compound, symmetry, system, functional, remark, surface formation energy [J m⁻²]
monoclinic PdBaO₃ (100) surface, No. 12, film thickness 4.9 Å, DFT (r2SCAN), -, 0.59
tetragonal CuAg₃ (100) surface, No. 129, film thickness 5.7 Å, r²SCAN+D3(BJ)-ATM, -, 1.35
TaNbNi2Al4, Cm, "(010) surface, 9.4 Å film", rev-vdW-DF2, doubtful: it includes the strain energy of another functional's geometry, 2.01
tetragonal AlInCu₂S₄ (100) surface, No. 121, film thickness 13.5 Å, vdW-DF3-opt1, doubtful: it includes the strain energy of another functional's geometry, 0.95
orthorhombic RhMo₂Ta₃ (010) surface, No. 65, film thickness 13.4 Å, r²SCAN+SOC, doubtful: it includes the strain energy of another functional's geometry, 3.36
trigonal ZnCd₂MgSe₄ (11-20) surface, No. 156, film thickness 8.4 Å, HISS, doubtful: it includes the strain energy of another functional's geometry, 0.34
tetragonal Ir₂HfSc (110) surface, No. 123, film thickness 11.0 Å, r²SCAN+SOC, doubtful: it includes the strain energy of another functional's geometry, 1.96
tetragonal PdBaP (100) surface, No. 109, film thickness 8.7 Å, WC, doubtful: it includes the strain energy of another functional's geometry, 0.94